DFT results

With DFT (PBEsol), we obtain for Na$_2$CaZrO$_4$ (P1) (remark: doubtful) a hole mass (harmonic mean over directions) of 8.751 m_e.
With r²SCAN+D3(BJ), we obtain for In$_7$GaTe$_4$Se$_4$ (Pm) a hole mass (harmonic mean over directions) of 0.182 m_e.
With r2SCAN meta-GGA, we obtain for Ba$_2$SrHf$_3$O$_9$ (Amm2) (at the lattice parameters of Ba$_2$SrTi$_3$O$_9$) (remark: doubtful) a hole mass (harmonic mean over directions) of 1.203 m_e.
Calculations on PbAs$_2$Se$_2$Te$_2$ (R-3m) with PBE+rVV10L (remark: doubtful: the gap is so narrow that the bands may be inverted) yield a hole mass (harmonic mean over directions) of 0.150 m_e.
With DFT-LDA, we obtain for TeMoO6 (P4/mbm) (remark: doubtful) a hole mass (harmonic mean over directions) of 1.618 m_e.
With DFT (PBEsol), we obtain for Sr$_2$ZrHfO$_6$ (P4mm) (remark: doubtful) a hole mass (harmonic mean over directions) of 1.335 m_e.
Calculations on cubic perovskite LaAlO$_3$ (uniaxial [110] strain of -1.5%) with WC (remark: doubtful) yield a hole mass (harmonic mean over directions) of 0.912 m_e.
With r2SCAN meta-GGA, we obtain for NaScF$_4$ (P-6) (under biaxial strain of +2% in the (11-20) plane) (remark: doubtful) a hole mass (harmonic mean over directions) of 6.443 m_e.
Calculations on SnGeO$_4$ (P2$_1$/c) (ε$_{biax}$ = +1% in the (001) plane, all other strains zero) with revPBE+D3 yield a hole mass (harmonic mean over directions) of 1.688 m_e.
With rSCAN, we obtain for Al2AsSb (P-4m2) a hole mass (harmonic mean over directions) of 0.220 m_e.
Calculations on YSc$_2$InN$_4$ (P4mm) with mBJ yield a hole mass (harmonic mean over directions) of 0.477 m_e.
With WC, we obtain for Rb$_3$BrI$_2$ (P-3m1) (at the lattice parameters of K$_3$BrI$_2$) a hole mass (harmonic mean over directions) of 1.054 m_e.
With LAK, we obtain for Hf$_2$SnSiO$_8$ (I-4m2) (remark: doubtful) a hole mass (harmonic mean over directions) of 3.633 m_e.
With PW91, we obtain for GeHf$_2$O$_6$ (C222) (under biaxial strain of -1% in the (100) plane) (remark: doubtful) a hole mass (harmonic mean over directions) of 2.774 m_e.
Calculations on Ga$_4$AlAs$_5$ (Cm) (uniaxial [010] strain of -1%) with PW91 yield a hole mass (harmonic mean over directions) of 0.075 m_e.
Calculations on HfZrO$_4$ (I4$_1$/a) (under biaxial strain of +1% in the (001) plane) with r2SCAN meta-GGA (remark: doubtful) yield a hole mass (harmonic mean over directions) of 1.496 m_e.
Calculations on half-Heusler ThPtSn with r2SCAN meta-GGA yield a hole mass (harmonic mean over directions) of 0.175 m_e.
With DFT (PBE), we obtain for MgLaScO$_4$ (I4mm) (at the lattice parameters of MgLaLuO$_4$) a hole mass (harmonic mean over directions) of 2.363 m_e.
With PBE+D3(BJ), we obtain for HfZrS$_4$ (C2/m) (under biaxial strain of +1% in the (100) plane) a hole mass (harmonic mean over directions) of 0.651 m_e, an energy relative to the unstrained cell of 2.070 meV/atom and a mean in-plane stress, positive in tension of 1.595 GPa.
Calculations on Ge$_3$N$_4$ (I-43d) (under an applied pressure of 15 GPa) with rSCAN (remark: doubtful) yield a hole mass (harmonic mean over directions) of 1.442 m_e.
With DFT (PBEsol), we obtain for BaSrPdO$_3$ (Imm2) a hole mass (harmonic mean over directions) of 2.099 m_e.
Calculations on Ga$_5$AlP$_6$ (Pm) (under biaxial strain of +1.5% in the (001) plane) with DFT (PBEsol) yield a hole mass (harmonic mean over directions) of 0.225 m_e, an energy relative to the unstrained cell of 5.118 meV/atom and a mean in-plane stress, positive in tension of 2.776 GPa.
With DFT (PBEsol), we obtain for Ta$_3$N$_5$ (Imm2) (ε$_{biax}$ = +3% in the (001) plane, all other strains zero) a hole mass (harmonic mean over directions) of 1.162 m_e, an energy relative to the unstrained cell of 35.45 meV/atom and a mean in-plane stress, positive in tension of 15.31 GPa.
Calculations on CuPt-type InGaP$_2$ (under biaxial strain of +3% in the (0001) plane) with PBE+D3(BJ) yield a hole mass (harmonic mean over directions) of 0.367 m_e, an energy relative to the unstrained cell of 18.47 meV/atom and a mean in-plane stress, positive in tension of 4.097 GPa.